Computed values

Calculations on SnH(NH₂)⁻ formation through loss of neutral NH₂ in DEA to gaseous SnH(NH₂)₂ with B2GP-PLYP-D3(BJ)//ωB97X-D3(BJ) (remark: not checked against measurements) yield a thermodynamic threshold energy at 0 K of 1.06 eV.

Calculations on layered hexagonal phase of Al₀.₇₅Sc₀.₂₅N with a lanthanum cation fraction of 8.33%, constrained to stay flat (film constrained in plane to the (0001) net of the wurtzite phase, equibiaxial strain 0%, alloy modeled by one Al₃₂Sc₁₂La₄N₄₈ SQS) with r2SCAN+rVV10 yield a mean Al charge state from Bader partitioning, positive for electron loss of 2.50 e, a mean La charge state from Bader partitioning, positive for electron loss of 1.73 e, a mean Sc charge state from Bader partitioning, positive for electron loss of 1.86 e and a mean N charge state from Bader partitioning, positive for electron loss of -2.28 e.

Calculations on an ordered monolayer of the alkene C20H40 (Ge-H* + R-CH=CH2 → Ge-CH2CH2R*, R = octadecyl) on (2×1) phase of H on Ge(100) with all dimers doubly occupied (one H per dimer atom) (molecules packed at 3.13 per nm², 1 to a cell) with optB88-vdW on rev-vdW-DF2 geometries (remark: not checked against measurements) yield a ΔE_rxn per molecule (vs uncoated surface + gas, negative if favourable) of -3.50 eV.

Calculations on tetragonal (P42/nmc) Hf₀.₅Zr₀.₅O₂ doped with La on 6.25% of the cation sites, with compensating vacancies on 1.56% and uncompensated vacancies on 3.12% of the O sites (stress-free, Hf₁₅Zr₁₅La₂O₆₁ SQS supercell, one configuration) with r2SCAN+rVV10 (remark: the tetragonal cell is distorted, and is tetragonal only on average) yield a mean Born effective charge on La atoms of 4.33 e, a mean Born effective charge on Hf atoms of 5.26 e, a mean Born effective charge on Zr atoms of 5.14 e and a mean Born effective charge on O atoms of -2.70 e.

Calculations on the gas-phase ion-pair formation e⁻ + HfCl4(C2H4) → HfCl3(C2H4)⁺ + Cl⁻ + e⁻ with r2SCAN-D4//ωB97X-D3(BJ) (remark: not checked against measurements) yield a thermodynamic threshold energy at 0 K of 7.67 eV.

With r2SCAN+rVV10, we obtain for an N atom (bonded to 2 H and N) of gaseous methylhydrazine (MeNHNH2) (in the isolated-molecule limit) a shortest N–H bond length of 1.01 Å, a maximum bond distance r_max(N–H) of 1.02 Å and a r(N-N) of 1.43 Å.

Calculations on surface-bound SiH₂ on silicon-terminated tetragonal MoSi₂(112) with rev-vdW-DF2 yield a minimum Si-Si bond length between adsorbate and surface of 2.27 Å, a smallest bond length between Si of the adsorbate and Mo of the surface of 2.61 Å and a d_Si–H of the adsorbed species of 1.50 Å.

Calculations on solid Mo(C5H4tBu)2Cl2 (molecular crystal, space group P21) with r2SCAN+rVV10//rev-vdW-DF2 (remark: the same calculation in rev-vdW-DF2 missed its lab check on differences between like compounds; melting and decomposition are ignored) yield a decadic logarithm of the saturation pressure p_sat in Pa at 25 °C of -11.4, a decadic logarithm of the saturation pressure p_sat in Pa at 225 °C of -0.1, a decadic logarithm of the saturation pressure p_sat in Pa at 275 °C of 1.4, a decadic logarithm of the saturation pressure p_sat in Pa at 325 °C of 2.7 and a T_subl at p_sat = 1 Torr of 575 K.

With ωB97M-V/SMD//B3LYP-D4, we obtain for the third transition state in the aqueous cleavage of the Si-O bond of Si(OSiH3)2(OH)-OSiH3 (a cluster model of SiO2) by water (helped by H2PO4⁻) (3 further explicit waters, etchant at 1 mol/L, associative path; at this point: H transfer) a WBI(Si–O_leaving) of 0.41, a charge of the central Si in Knizia's intrinsic atomic orbital scheme of 1.86 e and an IAO atomic charge on the departing O atom of -0.90 e.

With PBE0-D3(BJ)//ωB97X-D3(BJ), we obtain for gaseous ZrH3⁻ (triplet, anion of: zirconium trihydride) (remark: the singlet is spin-contaminated, so the true gap may differ much; a ground state's spin is unsure) a ΔE(triplet → singlet) excluding zero-point energy of 0.11 eV.

Calculations on the reaction NH3(g) → NH2* + H* (dissociative adsorption) at neighbouring atoms of two dimers in one row (bare Ge and bare Ge) on bare silicon (001) wafer surface, 2×1 reconstructed (surface cell area 2.36 nm²) with r2SCAN+rVV10 (remark: a state with two lone dangling bonds may have a lower, spin-polarized form) yield a d(N-Ge) of the new bond, product of 1.86 Å and a d(H-Ge) of the new bond, product of 1.53 Å.

With r2SCAN+rVV10, we obtain for a shorted capacitor of polar (Pca21) ZrO2 (001) between RhAl(110) electrodes (8 cation planes thick, CsCl-type RhAl strained to fit the film, abrupt single-domain model, polarization counted from cubic fluorite, at the interface that the polarization points away from) (remark: not checked against measurements) an areal density of Zr(film)–Rh(electrode) contacts of 8.8 per nm², a minimum d(Zr–Rh) across the interface (film Zr, electrode Rh) of 2.93 Å, an average contact length d_avg from zirconium in the film to rhodium in the electrode of 3.25 Å, an areal density of Zr(film)–Al(electrode) contacts of 10.0 per nm², a minimum d(Zr–Al) across the interface (film Zr, electrode Al) of 3.05 Å and an average contact length d_avg from zirconium in the film to aluminum in the electrode of 3.27 Å.